DFT results

hexagonal Zr₃Si₃N₈ (space group P6̄) was studied in DFT-PBEsol (remark: without LO-TO splitting), where its ω_max(Γ) equals 951 cm^-1.

Within WC, hexagonal Co₅Ni₂SiGe₃ (space group P6̄m2) (12 GPa) is found to have a net magnetic moment μ of 0.16 μB/atom.

cubic Laves phase ZrW₂ (under biaxial strain of +2.25% in the (001) plane, other dimensions fixed) was studied in DFT-PBE, where its calculated band-gap energy equals 0.00 eV. Experimentally, unstrained ZrW2 (Fd-3m) has a band gap of 0 eV (a metal, no gap).

Ge5SSeTe3 (space group I4mm) was studied in DFT (LDA), where its formation energy per atom equals -0.18 eV atom⁻¹.